First-principles data

Cu₂Si (P6̄2m) / LDA (remark: doubtful: it includes the strain energy of another functional's geometry) / formation enthalpy 0.01 eV/atom
NbCoB₂ (Pnma), rhodium dopant on a cobalt site, site fraction 1/8 / SevenNet-l3i5 (machine-learned potential) / substitutional energy 0.78 eV
CaO (P6₃/mmc) / r2SCAN50 / computed width of the largest electronic gap close to E_F 7.545 eV / computed energy gap between occupied and unoccupied states 7.545 eV [experiment: CaO (Fm-3m): band gap 6.9 eV (direct, from optical data)]
Sc₃GeS₂(001) surface (Immm), slab thickness = 22.3 Å / TASK / work function 1.81 eV
IrRhZnSi(110) surface (F4̄3m), slab thickness = 6.3 Å / BEEF-vdW / work function 5.17 eV
Pu₅Os₃ (C2/c) / PBEsol / unit-cell edge length a 12.06 Å / unit-cell edge length b 10.63 Å / c-axis length 5.678 Å
Co₃Cu₂NiAl₆ (Pm) / PBEsol / formation enthalpy -0.50 eV/atom
LaTlSeTe (R3m) / PET-MAD-S 1.6 (machine-learned potential) / elastic modulus C44 16.27 GPa / polycrystalline Poisson's ratio ν (Hill average) 0.260 / longitudinal wave speed c_L in a polycrystal 2.755 km/s / transverse sound velocity v_t of the polycrystalline aggregate 1.569 km/s / Debye temperature Θ_D from the average sound velocity 157.9 K
ScSbS₂ (C2/c) / LDA / DOS within ~0.4 eV of E_F 0.188 states/eV per atom
Y₄AsSe₃ (Pm3̄m), neutral native yttrium interstitial, pure-element reservoirs, 32-atom supercell / PBEsol / formation energy 5.83 eV
YMnCo₄ (F4̄3m), iron dopant on a manganese site, site fraction 1/4 / PBEsol / substitutional energy 0.14 eV
Ba4SrAu2O8 (I4/mmm) / PBEsol (remark: doubtful: the cell and its end members may not have kept one structure) / enthalpy of mixing ΔH_mix from the I4/mmm end members Ba₅Au₂O₈ and Sr₅Au₂O₈ 35.51 meV/atom
MnCoTe₂ (P4̄m2), two-dimensional structure, thickness of 3 layers / HSE06 (remark: doubtful) / work function 5.13 eV
Zr₈CN₇ (P4/mmm), neutral missing nitrogen atom (site 2 of 4), 32 atoms per supercell / HISS / DOS within ~0.4 eV of E_F 0.275 states/eV per atom
Nb₂Pd(101) surface (I4/mcm), slab thickness = 6.0 Å / r2SCAN / DOS within ~0.2 eV of E_F 0.953 states/eV per atom
SrMgZn (P-6m2), Cu substituting for Zn, 1 in 12 / PBEsol (remark: doubtful) / substitutional energy 0.33 eV
two-layer pseudowollastonite (CaSiO3) (C2/c), V substituting for Si (site 1 of 2), 1 in 6 / TM / net spin magnetization integrated over the cell 0.999 μB / largest on-site spin moment 0.917 μB
ordered ZnS₀.₂₅Te₀.₁₂₅Se₀.₆₂₅ (Pm) / PBEsol / onset energy of strong light absorption (abs. coeff. 10/μm) 2.867 eV / reflectance at 589 nm 25.67 % / RI at 589 nm 3.041 / k at 589 nm 0.189 / RI at 193 nm 1.735 / k at 193 nm 2.063
Sc₂Si₂O₇ (P2₁/c) / PBEsol (remark: doubtful) / CBM effective mass 3.16 m₀
Y₆CuSe₃S₂ (C2/m), nitrogen dopant on a sulfur site, site fraction 1/8 / r2SCAN / DOS within ~0.4 eV of E_F 0.393 states/eV per atom
Mo₂Co₃NiSi₆ (Pm) / SCAN+rVV10 (remark: doubtful: it includes the strain energy of another functional's geometry) / enthalpy of mixing ΔH_mix from the R3m end members MoNi₂Si₃ and MoCo₂Si₃ 10.80 meV/atom
LaHfCo₁₀ (Pmmm), neutral native lanthanum interstitial, pure-element reservoirs, 24-atom supercell / SOGGA (remark: doubtful: it includes the strain energy of another functional's geometry) / formation energy 2.58 eV
Ga₄Al₃As₇ (P1), neutral arsenic-on-gallium antisite (site 2 of 2), pure-element reservoirs, 42-atom supercell / SOGGA11 (remark: doubtful: it includes the strain energy of another functional's geometry) / formation energy 2.22 eV
RbNaCuAs (P21/m) / PBEsol / formation enthalpy -0.30 eV/atom
Y3CuGa2Al3 (P-62m), (10-10) surface, 6.0 Å film / r2SCAN / work function 3.34 eV
CoNi₄Si₁₀ (C2/m), germanium dopant on a silicon site (site 1 of 5), site fraction 1/30 / r2SCAN / DOS within ~0.4 eV of E_F 0.205 states/eV per atom
Ag4Al3 (Immm), (100) surface, 4.6 Å film / r2SCAN+SOC / work function 4.38 eV
NiRhF6 (R-3), (10-10) surface, 4.3 Å film / HSE06 / magnetic moment 0.38 μ_B/atom
K₂ScTlI₆ (R3), neutral thallium-on-iodine antisite (site 1 of 2), pure-element reservoirs, 30-atom supercell / PBEsol / formation energy 3.22 eV
Mg14MnBi (P-6m2) / r2SCAN / unit-cell edge length a 6.368 Å / c-axis length 10.21 Å
Sc2HfGe2 (P4/mbm) / PBEsol / volume 19.0 Å³/atom
HfZrCuSi₄(001) surface (Cmcm), slab thickness = 9.1 Å / HISS (remark: doubtful: it includes the strain energy of another functional's geometry) / surface energy γ 2.02 J/m2